Computed values

At the rev-vdW-DF2 level, the reaction Ru(dmbd)* + O* → Ru(CH3C(CH)C(CH2)CH3)* + OH* on Ru(0001) (dmbd: 2,3-dimethylbutadiene) (remark: this method missed its lab check) shows an activation energy relative to the separately adsorbed reactants of 1.68 eV.